Calculated properties

PET-OMAD-S (machine-learned potential) gives Hg2ZnTe3 [Imm2] a volume of 32 A^3/atom.
PBEsol gives CsRbGeBr4 [I4mm] a volume of 37 A^3/atom.
PET-OMat-S (machine-learned potential) predicts that ordered NaAuBaTe0.5Se1.5 [P1, No. 1] has a volume of 32 A^3/atom.
r²SCAN+D3(BJ) predicts that RuSrTeO6 [P312, No. 149] has a volume of 14 A^3/atom.
HSE06 gives AgInTe2O8 [C2/m] a volume of 17 A^3/atom.
optPBE-vdW predicts that CuLi4AsBrCl [Imm2, No. 44] has a volume of 22 A^3/atom.
PBEsol gives Bi2AuGa [R3m, No. 160] a volume of 32 A^3/atom.
PBEsol gives WZn2CaAs4 [I-42m, No. 121] a volume of 25 A^3/atom.
r²SCAN-L predicts that Sc2CuO [R3m, No. 160] has a volume of 15 A^3/atom.
PBEsol gives InGa2BPN3 [Cm] a volume of 13 A^3/atom.
r²SCAN predicts that HfTi2C [Cmmm] has a volume of 16 A^3/atom.
PBEsol predicts that Zr4HfGa [P4/mmm] has a volume of 21 A^3/atom.